Computed values

Crystal	Space group	Method	Formation energy [eV per atom]
N2Nd3S	P-3m1	r2SCAN	-1.9
O10TaV3	Pc	r²SCAN+U	-2.5
Zn2CoO3	Imm2	r2SCAN	-1.4
GeRu2	Pnma	r2SCAN	-0.1
Al4As2S3	C2	r2SCAN	-0.9
TmBO3	C2/c	r2SCAN	-3.4
PtSiTi	F-43m	r2SCAN	-1.1
Mg2As2Te2S3	P-3m1	HSE06+D3	-0.7